First-principles data

Calculations on cubic AlFe2Ta (Fm-3m, no. 225) (lattice parameters set to CrFe2Al values) with PBEsol yield a max. atomic spin moment ms of 0.000 Bohr magnetons.